Calculated properties

Compound	Space group	System	Theory	Remark	Energy of substitution [eV]
rhombohedral Hf3Zr4N7	R3	substitutional P on the N site (P(N)) (site 2 of 3), site fraction 1/14	PBEsol	-	3.3
cubic Ti6Ir7Al16	Fm-3m	substitutional Ni on the Al site (Ni(Al)) (13-fold site), site fraction 1/16	PBEsol	-	1.2
rhombohedral AlBNP	R3m	substitutional Zn on the Al site (Zn(Al)), site fraction 1/13	rVV10	-	2.0
orthorhombic Ba3Sn2O7	Cmmm	substitutional S on the O site (S(O)) (site 4 of 4), site fraction 1/14	HSE06	-	1.0
orthorhombic La2IrPt3Ga4	C222	substitutional Pb on the Ga site (Pb(Ga)) (site 2 of 3), site fraction 1/12	r2SCAN	-	1.2
tetragonal LiCd2AlSe4	I-4	substitutional Pb on the Al site (Pb(Al)), site fraction 1/5	vdW-DF	doubtful: it includes the strain energy of another functional's geometry	2.3
orthorhombic Cd2GeAs4	Pnma	substitutional Sb on the Cd site (Sb(Cd)), site fraction 1/8	r2SCAN	doubtful	1.7
rhombohedral RhTe6Br3	R-3c	substitutional Se on the Br site (Se(Br)), site fraction 1/12	PET-OMat-S+D3(BJ) (machine-learned potential)	-	1.2
hexagonal Hf5CuPb3	P63/mcm	substitutional Sb on the Pb site (Sb(Pb)), site fraction 1/12	PET-MAD-S 1.6 (machine-learned potential)	-	-1.2
YSc3In2N6	Pm	Pb substituting for In (site 2 of 2), 1 in 4	HSE06	doubtful: it includes the strain energy of another functional's geometry	3.2
titanite-type CaGe2O5	C2/c	substitutional K on the Ca site (K(Ca)), site fraction 1/4	r2SCAN	-	5.5
cubic ZnO2	Pa-3	substitutional Cd on the Zn site (Cd(Zn)), site fraction 1/16	PBEsol	-	1.0
rhombohedral RbAlC2O6	R-3	substitutional Co on the Al site (Co(Al)), site fraction 1/4	PBEsol	-	6.4
monoclinic Li2NiCuO4	P2/m	substitutional Ag on the Ni site (Ag(Ni)), site fraction 1/4	HSE06	-	4.3
hexagonal MgHfPd2	P63/mmc	substitutional Au on the Pd site (Au(Pd)), site fraction 1/16	PET-MAD-S 1.6 (machine-learned potential)	-	0.1
cubic IrBiSe	P213	substitutional Te on the Bi site (Te(Bi)), site fraction 1/8	MACE-MPA-0 (machine-learned potential)	-	-0.3